Calculated properties

compound, space group, case, theory, E_form [eV]
BaHfKO6W, No. 216, "neutral O vacancy, in the oxygen-rich limit", r²SCAN, 6.85
NiPtTa, No. 59, "neutral Ni vacancy, in the nickel-rich limit", r²SCAN, 1.94
C41Si39, No. 119, "neutral Si vacancy, in the silicon-rich limit", r²SCAN, 6.12
SrLuCuS3, Cmcm, "neutral S vacancy, S-rich", r²SCAN, 4.00